Simulation summary

the (100) Rb$_{2}$TiCl$_{4}$Br$_{2}$ surface (I4/mmm, No. 139) (10.7 Å film) was studied in HSE06, where its E$_{surf}$ equals 0.08 J/m2.